- Sr₂MnRh₄Sb₃ in P-4m2: HSE06 (remark: not the ground state) formation energy from the elements -0.83 eV per atom
- Ga₄Al₄ON₇ in Cm, widely separated impurity pair: PET-OMat-S (machine-learned potential) pair association energy (negative favors association) 2.000 eV